{"compound": "HfO2(-111) (monoclinic, clean surface)", "system": "Cl atom (bonded to Ta, and to Hf of the surface; one of 2 alike) of intact adsorbed TaCl5, adsorbate coverage of 0.76 per nm²", "method": "PBEsol ΔSCF on r²SCAN+rVV10 geometries", "remark": "its lab check passed, but had no case like this", "EB(Cl 2p3/2) (adsorbate-free surface E_vac = 0, calibrated to one experimental line) [eV]": 203.99}
{"compound": "AlN(0001) with 0.75 F per top-layer Al atom", "system": "Cl atom (bonded to Zr; one of 2 alike) of intact adsorbed ZrCl4, adsorbate coverage of 1.00 per nm²", "method": "HSE06 ΔSCF on r²SCAN+rVV10 geometries", "remark": "its lab check passed, but had no case like this; the slab has an unscreened polarization field; the slab's own field lowers the top's lines by roughly 0.55 eV against the substrate's; a bond of the surface opens", "EB(Cl 2p3/2) (adsorbate-free surface E_vac = 0, calibrated to one experimental line) [eV]": 204.90}
{"compound": "Cl–Ge(100)(2×1) with one Ge–Cl bond per dimer atom", "system": "surface Cl atom (bonded to Hf of the adsorbate; 0.1 Å above the adsorbate-free surface's top heavy atom) beside reacted Hf(NMe2)4 (turned into C8H24ClHfN4 (with Cl from the slab, on Ge)), adsorbate coverage of 0.78 per nm²", "method": "PBEsol ΔSCF on r²SCAN+rVV10 geometries", "remark": "its lab check passed, but had no case like this; other products may be lower", "EB(Cl 2p3/2) (adsorbate-free surface E_vac = 0, calibrated to one experimental line) [eV]": 203.51}
{"compound": "bare bixbyite In2O3(111)", "system": "Cl atom (bonded to 2 In of the surface) of reacted ZrCl4 (split into Cl3Zr (on In and O) and Cl (on In)), coverage 0.56 per nm²", "method": "r²SCAN ΔSCF on r²SCAN+rVV10 geometries", "remark": "its lab check passed, but had no case like this; other products may be lower", "EB(Cl 2p3/2) (adsorbate-free surface E_vac = 0, calibrated to one experimental line) [eV]": 203.33}
{"compound": "uncovered (110) face of copper", "system": "Cl atom (bonded to 2 Cu of the surface) of the adsorbed product of the step SiH2Cl2 → SiH2Cl* + Cl*, adsorbate coverage of 0.93 per nm²", "method": "PBEsol ΔSCF on r²SCAN+rVV10 geometries", "remark": "its lab check passed, but had no case like this; the product may have lower forms", "Cl 2p3/2 core-level binding energy relative to EF (calibrated against one experimental peak) [eV]": 198.09}
{"compound": "adsorbate-free wurtzite-type ZnO(10-10)", "system": "Cl atom (in Cl3Si; bonded to Si, and to Zn of the surface; Cl-Si 2.10 Å, Cl-surface Zn 2.56 Å) of the adsorbed product of the step Si2Cl6 → SiCl3* + SiCl3* (SiCl3 = trichlorosilyl), adsorbate coverage of 0.75 per nm²", "method": "PBEsol ΔSCF on r²SCAN+rVV10 geometries", "remark": "its lab check passed, but had no case like this; the product may have lower forms", "EB(Cl 2p3/2) (adsorbate-free surface E_vac = 0, calibrated to one experimental line) [eV]": 205.63}
{"compound": "a-SiO2 with 2.1 OSiMe3/nm² and 2.1 OH/nm²", "system": "Cl atom (bonded to Si of the surface) of reacted BCl3 (split into CH3BCl2 (with CH3 from the slab, with no bond to the surface) and Cl (on Si)), adsorbate coverage of 0.69 per nm²", "method": "r²SCAN ΔSCF on r²SCAN+rVV10 geometries", "remark": "its lab check passed, but had no case like this; one small patch, and a learned potential made the glass; the surface is metastable, as it has a lower form; other products may be lower", "EB(Cl 2p3/2) (adsorbate-free surface E_vac = 0, calibrated to one experimental line) [eV]": 204.58}
{"compound": "surface-hydroxylated m-ZrO2(001) (7.5 OH_br/nm²)", "system": "Cl atom (in CH3AlCl; bonded to Al, and to Zr of the surface; accepting an H bond from O) of the adsorbed product of the step O-H* + AlMe2Cl → O-AlMeCl* + CH4, adsorbate coverage of 0.93 per nm²", "method": "r²SCAN ΔSCF on r²SCAN+rVV10 geometries", "remark": "its lab check passed, but had no case like this; the product may have lower forms", "EB(Cl 2p3/2) (adsorbate-free surface E_vac = 0, calibrated to one experimental line) [eV]": 203.41}
{"compound": "bare TiN(100)", "system": "Cl atom (bonded to Hf, and to Ti of the surface; one of 2 alike) of intact adsorbed HfCp2Cl2, coverage 0.86 per nm²", "method": "r²SCAN ΔSCF on r²SCAN+rVV10 geometries", "remark": "its lab check passed, but had no case like this", "Cl 2p3/2 core-level binding energy relative to EF (calibrated against one experimental peak) [eV]": 199.51}
{"compound": "Si-terminated bare CoSi2(111) surface (outermost trilayer Si-Co-Si)", "system": "Cl atom (bonded to Si and Co of the surface; one of 2 alike) of intact adsorbed SnCl4, adsorbate coverage of 0.91 per nm²", "method": "RPBE ΔSCF on r²SCAN+rVV10 geometries", "remark": "its lab check passed, but had no case like this; partly dissociated, with a bond stretched by over 18%; at best metastable, as a reacted form is lower", "Cl 2p3/2 core-level binding energy relative to EF (calibrated against one experimental peak) [eV]": 198.86}
{"compound": "Si0.5Ge0.5(100), with OH on each dimer's Si and H on its Ge, on alternate sides of the row", "system": "Cl atom (bonded to Al; one of 3 alike) of intact adsorbed AlCl3, coverage 0.82 per nm²", "method": "PBEsol ΔSCF on r²SCAN+rVV10 geometries", "remark": "its lab check passed, but had no case like this; one random arrangement of the alloy", "EB(Cl 2p3/2) (adsorbate-free surface E_vac = 0, calibrated to one experimental line) [eV]": 203.82}
{"compound": "hydroxylated α-Al2O3(0001), with 15.3 bridging OH per nm²", "system": "Cl atom (bonded to Al; accepting an H bond from O; Cl-Al 2.15 Å; one of 2 alike) of intact adsorbed Al2Cl6, coverage 0.73 per nm²", "method": "r²SCAN ΔSCF on r²SCAN+rVV10 geometries", "remark": "its lab check passed, but had no case like this; partly dissociated, with a bond stretched by over 18%", "EB(Cl 2p3/2) (adsorbate-free surface E_vac = 0, calibrated to one experimental line) [eV]": 202.75}
{"compound": "uncovered (111) face of platinum", "system": "Cl atom (bonded to 3 Pt of the surface) of the adsorbed product of the step AlCl3 → AlCl2* + Cl*, adsorbate coverage of 0.94 per nm²", "method": "PBEsol ΔSCF on r²SCAN+rVV10 geometries", "remark": "its lab check passed, but had no case like this; the program warned about the relaxation's electronic state; the product may have lower forms", "Cl 2p3/2 core-level binding energy relative to EF (calibrated against one experimental peak) [eV]": 198.60}
{"compound": "Ru(0001) slab with an ordered (2×2) overlayer of O adatoms in threefold hcp positions (¼ monolayer)", "system": "Cl atom (bonded to Si; one of 2 alike) of intact adsorbed SiMeCl3, adsorbate coverage of 0.99 per nm²", "method": "PBEsol ΔSCF on r²SCAN+rVV10 geometries", "remark": "its lab check passed, but had no case like this; at best metastable, as a reacted form is lower; the hole is probably overscreened in this small cell; a charge-transfer final state, so the main line may lie higher", "Cl 2p3/2 core-level binding energy relative to EF (calibrated against one experimental peak) [eV]": 200.31}
{"compound": "a-Al2O3 on a-InGaZnO4", "system": "added Cl atom (bonded to 1 Ga at 2.48 Å, 1 In at 2.60 Å and 1 Zn at 2.62 Å; 1.8 Å into the amorphous InGaZnO4 from the interface) at an O vacancy with added 2 Cl (charge 0; 0.9 Å into the amorphous InGaZnO4 from the interface) in a stack", "method": "HSE06 ΔSCF", "remark": "atoms' shifts narrowly missed their lab check; one small model of the interface; includes a wider rearrangement of the stack", "Cl 2p3/2 core-level binding energy referenced to the a-InGaZnO4 VBM (calibrated against one experimental line) [eV]": 196.03}
{"compound": "bare NiSi(010), in the setting Pnma, whose b is the shortest axis", "system": "Cl atom (bonded to W, and to Ni of the surface; one of 2 alike) of intact adsorbed WCl5, coverage 0.89 per nm²", "method": "PBEsol ΔSCF on r²SCAN+rVV10 geometries", "remark": "its lab check passed, but had no case like this; the thin slab distorts; the surface is metastable, as it has a lower form; at best metastable, as a reacted form is lower", "Cl 2p3/2 core-level binding energy relative to EF (calibrated against one experimental peak) [eV]": 198.33}